hexagonal La2O3 (P-3m1), W on La's site
functional: HSE06
distance from the W atom to its nearest neighbour, O (charge -1): 1.97 Å
displacement of the W atom from the lattice site (charge -1): 1.06 Å
distance from the W atom to its nearest neighbour, O (charge -2): 1.90 Å
displacement of the W atom from the lattice site (charge -2): 0.60 Å
distance from the W atom to its nearest neighbour, O (charge -3): 1.94 Å
displacement of the W atom from the lattice site (charge -3): 0.63 Å

otherwise H-terminated Si(001)-(2×1), reaction SbH3(g) → SbH2* + H* (dissociative adsorption; SbH2 goes to the Ge atom and H to the Si atom) at the two atoms of one dimer (bare Si and bare Ge), surface supercell of 2.36 nm²
functional: HSE06-D3(BJ)//r2SCAN+rVV10
remark: r2SCAN+rVV10 missed its lab check on barriers
activation barrier (from the adsorbed state): 0.45 eV
transition-state energy (relative to the separated reactants): -0.62 eV
reverse barrier: 2.06 eV

amorphous In-Zn oxide (In:Zn = 1:1), O atom (bonded to 3 Zn; to 4 Zn without the defect; 1.45 Å from the defect) at interstitial H (charge +1; as a hydroxyl; nearest metals Zn at 2.4 Å, In at 2.5 Å, Zn at 2.6 Å, In at 2.7 Å and Zn at 2.7 Å)
functional: HSE06 on r2SCAN geometries
remark: such values missed their lab check; a learned potential made the glass; includes a lasting rearrangement of the glass; the sign means little, as η is near 1
quadrupole coupling C_Q of ¹⁷O: 2.49 MHz

m-HfO2, substitutional iron on the hafnium site (Fe_Hf), N↑ − N↓ equivalent to 5 μB at q = +1 and 4 μB at q = 0
functional: HSE06
remark: the spin is unsure
transition level above valence band (+1/0): 0.64 eV
transition level below conduction band (+1/0): 5.08 eV

zinc-blende GaAs (F-43m), F on As's site
functional: r2SCAN with HSE06 band edges
remark: such peaks were too low in GaN
emission peak if radiative (electron capture at charge +2): 0.39 eV

Ag segregant at the Al-terminated Mo(110)/α-Al2O3(0001) coincidence interface, one solute atom per 0.77 nm², with Al2O3 strained 2.4% and -3.9% to fit a 11:4 surface-cell match at 7.1° rotation
functional: r2SCAN
remark: this method missed its lab check; an idealized interface, with no sites tried inside the Al2O3; the cell's two interfaces act on each other across the thin layer
Rice-Wang change in the work of separation per solute atom (negative if embrittling) (solute on the Mo fracture surface): -1.38 eV
change in the work of separation per area (solute on the Mo fracture surface): -0.29 J/m²

Al replacing Co at the commensurate interface of B20 CoSi(001) with O-terminated α-quartz SiO2(0001), one solute atom per 1.54 nm², with SiO2 strained 2.9% and 1.8% to fit a 8:7 surface-cell match at 0° rotation
functional: RPBE
remark: the same calculation in r2SCAN missed its lab check; an idealized interface, with no sites tried inside the SiO2; the partner has distorted; the host has moments that may be an artifact; the interface was relaxed in a higher electronic state; the fracture surfaces are metastable; the conductor would break within itself first; the bare oxygen-rich face may have a lower form
Rice-Wang change in the work of separation per solute atom (negative if embrittling) (solute on the CoSi fracture surface): -0.16 eV

clean Ru(0001) surface, dicarbonyl(cyclopentadienyl)cobalt adsorbed on a full inhibitor layer of aniline (bound by aniline → C6H6N* + ½ H2; 1.9 per nm²), supercell area of 1.57 nm²
functional: transition-state theory on rev-vdW-DF2//r2SCAN+rVV10
remark: not checked against measurements; with estimated vibrations
Arrhenius activation energy of molecular desorption (250 °C): 2.82 eV
log10 of the rate constant of molecular desorption in s⁻¹ (150 °C): -15.0
log10 of the rate constant of molecular desorption in s⁻¹ (250 °C): -8.6
log10 of the rate constant of molecular desorption in s⁻¹ (350 °C): -4.2